crystal  symmetry  system  theory  remark  result  experiment
orthorhombic Ga1 K1 Sb4  Pnma  -  HSE06 with spin-orbit coupling where it matters, averaged at 300 K, over all directions  -  mean hole mass in HSE06 0.39 mₑ  -
double perovskite Ba2MgWO6  Fm-3m  -  a photodiode's simulation (drift-diffusion, with HSE06's gap and AMSET on r2SCAN's bands)  -  photodiode bandwidth 3.04 GHz; bandwidth-efficiency product 3.04 GHz; saturation current density 619.4 A/cm²; quantum efficiency at 213 nm 100 %  -
Mg2CdZnO4  I-42m  temperature: 300, mass of: Mg, mass: 65.4  Boltzmann equation in r2SCAN, with Mg's mass set to 65.4  -  share of the lattice thermal conductivity that is tunnelling between modes at 300 K by the Boltzmann equation in r2SCAN, with one element's mass changed 0.88 %; share of the heat-carrying phonons' scattering that is by four-phonon collisions at 300 K by the Boltzmann equation in r2SCAN, with one element's mass changed 7.5 %; free path beyond which half of the heat is carried at 300 K by the Boltzmann equation in r2SCAN, with one element's mass changed 85.1 nm; lattice thermal conductivity along a at 300 K by the Boltzmann equation in r2SCAN, with one element's mass changed 21.57 W/(m K); lattice thermal conductivity along b at 300 K by the Boltzmann equation in r2SCAN, with one element's mass changed 21.57 W/(m K); lattice thermal conductivity along c at 300 K by the Boltzmann equation in r2SCAN, with one element's mass changed 16.43 W/(m K)  -
Mg2VO3  I4/mmm  temperature: 300  r2SCAN+U  -  share of the heat-carrying phonons' scattering that is by four-phonon collisions at 300 K by the Boltzmann equation in r2SCAN+U 8.3 %; free path beyond which half of the heat is carried at 300 K by the Boltzmann equation in r2SCAN+U 37.2 nm; rise in the lattice thermal conductivity in r2SCAN+U at 300 K with one isotope of each element 4.39 %  -
Ti5O2  C2/m  -  r2SCAN  -  density 4.98 g/cm³; energy above competing phases 17 meV/atom; cohesive energy 5.87 eV/atom; states at Fermi level 0.48 per eV per atom  -
NaTa3O8  Ibam  -  r2SCAN  -  theoretical band gap 3.22 eV  -
trigonal Er3 Rh1 Zn2  P-3m1  -  r2SCAN  -  volume 20.6 Å³/atom  -
orthorhombic CaTiO3  -  -  HSE06  -  theoretical band gap 3.92 eV  band gap = 3.4 eV
tetragonal Al1 Cu1 Ge1 S4  I-4  -  TASK  -  theoretical excess of the least direct gap over the band gap in TASK 0.24 eV  -
orthorhombic In1 Pd3 Sr3  Cmcm  -  r2SCAN  -  bulk modulus 49 GPa  -
Ti5FeSb2  I4/mcm  -  r2SCAN, with independent particles  -  film's extinction coefficient k at 365 nm 2.60; film's refractive index n at 365 nm 2.61  -
CaZrSi2O7  C2  -  HSE06  -  theoretical band gap 6.64 eV  -
delta′-LiAl3  -  -  r2SCAN  -  shear modulus 50 GPa; Young's modulus 121 GPa  -
BaLaGa3O7  Cmm2  -  MPB, on r2SCAN with the gap of HSE06  -  shortest wavelength at which a waveguide's dispersion is anomalous 626 nm  -
NaCl-type HgTe  -  (3 3 1) facet  r2SCAN+rVV10  -  surface energy 0.33 J/m2  -
Nb4N5  I4/m  double counting: following, bands: pbesol, kelvin: 600  PBEsol+DMFT at 600 K  with mostly assumed scattering  paramagnet's power factor at 600 K by DMFT 0.2 μW/(cm K²); paramagnet's electronic thermal conductivity at 600 K by DMFT 44.7 W/(m K)  -
tetragonal Ga1 Na1 Te4 Zn2  I-42m  -  r2SCAN+rVV10  -  net magnetic moment 0.00 μB/atom  -
orthorhombic Ge1 Ir1 U1  Pnma  -  r2SCAN  -  density 14.63 g/cm³; energy above competing phases -104 meV/atom; cohesive energy 6.25 eV/atom; states at Fermi level 0.49 per eV per atom  -
monoclinic Ga1 K1 Na2 S3  P2_1/c  -  r2SCAN  without LO-TO splitting  highest zone-center phonon frequency 390 cm-1  -
triclinic O9 Ru2 Sr3  P-1  -  an independent-particle absorption spectrum (r2SCAN, shifted to HSE06's gap)  -  theoretical height of the onset of absorption above the band gap 0.03 eV; birefringence at 589 nm 0.229; refractive index at 589 nm 2.39  -
rhombohedral O6 Pt1 Sr4  R-3c  -  r2SCAN  -  density 6.52 g/cm³; energy above competing phases -83 meV/atom; cohesive energy 5.21 eV/atom  -
Fe5Ir3  P4/mmm  -  phonons alone in PBEsol, with the spins held in order, at 300 K  -  phonon-limited resistivity at 300 K 25.49 μΩ cm; phonon-limited mean free path of electrons at 300 K 4.1 nm  -
tetragonal La2 Mo1 O6  I-42m  -  HSE06  -  net magnetic moment 0.00 μB/atom  -
orthorhombic Al2 Ge1 N4 Zn1  Pmn2_1  -  r2SCAN  -  static dielectric constant 9.0  -
tetragonal Ba2 S6 Th1  P4_2/nmc  -  r2SCAN+rVV10  -  net magnetic moment 0.00 μB/atom  -
orthorhombic Cd1 H2 I1 N1  Pnma  -  r2SCAN+D4  -  formation energy -0.44 eV/atom  -
CdSnP2 chalcopyrite  -  temperature: 300  r2SCAN  -  lattice thermal conductivity in its best direction at 300 K by the Boltzmann equation in r2SCAN 17.56 W/(m K); mean lattice thermal conductivity with one isotope of each element at 300 K by the Boltzmann equation in r2SCAN 17.86 W/(m K); share of the heat-carrying phonons' scattering that is by four-phonon collisions at 300 K by the Boltzmann equation in r2SCAN 16.6 %; free path beyond which half of the heat is carried at 300 K by the Boltzmann equation in r2SCAN 330.6 nm; lattice thermal conductivity along a at 300 K by the Boltzmann equation in r2SCAN 16.88 W/(m K); lattice thermal conductivity along b at 300 K by the Boltzmann equation in r2SCAN 16.88 W/(m K)  thermal conductivity = 14 W/(m K) (chalcopyrite, 300 K)
tetragonal Ge1 K1  I4_1/acd  -  r2SCAN  -  lattice thermal conductivity in its best direction at 300 K by the Boltzmann equation in r2SCAN 0.46 W/(m K)  -
KAuSe  Cmcm  -  r2SCAN+rVV10  -  net magnetic moment 0.00 μB/atom  -
tetragonal Ag1 In1 Te4 Zn2  I-42m  -  r2SCAN, of the electrons alone, at long wavelengths  -  birefringence 0.015; refractive index 2.949  -
tetragonal Cu3 Ge1 S4  I-42m  -  Meep, on r2SCAN  -  wire-grid extinction ratio at 365 nm 9.7 dB; wire-grid transmittance at 365 nm 79 %  -
cubic In5 La3 O12  Ia-3d  -  HSE06  -  theoretical least direct gap 3.71 eV; theoretical band gap with spin-orbit coupling 3.70 eV; density 6.61 g/cm³; energy above competing phases 27 meV/atom  -